Simulation summary

## bare ZrN(100), etch step HCl(g) → Cl (on 1 Zr) + H (on 1 N) (HCl splitting its H-Cl bond, starting over Zr and N), 1.36 nm² cell
rev-vdW-DF2//r2SCAN+rVV10 results
remark: not checked against measurements
energy of the product relative to the separated reactants: -1.68 eV

## amorphous SiO2 with an areal OH density of 4.1 groups/nm², reaction O-H* + (O)2AlMe* → (O)3Al* + CH4 (later ligand exchange; following O-H* + AlMe3 → O-AlMe2* + CH4 and then O-H* + O-AlMe2* → (O)2AlMe* + CH4; the grafted Al is bonded to two O and one OH of the surface), slab model with a 1.45 nm² lateral cell
r2SCAN+rVV10 results
remark: not checked against measurements; one patch of a glass that a learned potential made
reaction energy to the separated products: 0.08 eV